Calculated properties

With PBEsol on HSE06 geometries, we obtain for a Cd-on-Al substitution in AlN (charge 0, spin 1/2, about C3v symmetry, nucleus: Cd with 4 N at 2.12 to 2.26 Å, part of the defect, 2.26 Å from the atom with the most spin) (remark: the isotropic part lacks core polarization) an isotropic ¹¹¹Cd hyperfine coupling a of 133 MHz and an axial ¹¹¹Cd hyperfine coupling b (A∥ = a + 2b) of -49.3 MHz.
Calculations on the reaction SiH2I2* → SiHI2* + H* on Si-terminated CoSi2(111) precovered with 3.4 acac per nm² (1.49 nm² cell, acac: acetylacetonate) with harmonic transition-state theory on RPBE//rev-vdW-DF2 (remark: the surface itself rearranges; the layer rearranges into a lower form than its reference; the layer has a lower arrangement that the search missed; counts from the reactant's rearranged layer; the top may be too high, as its layer is in a higher form than the reactant's; the reactant is unbound in this method, so this means little) yield a log10 of the forward rate constant in s⁻¹ (200 °C) of -10.6, a log10 of the forward rate constant in s⁻¹ (300 °C) of -6.6 and a log10 of the forward rate constant in s⁻¹ (400 °C) of -3.8.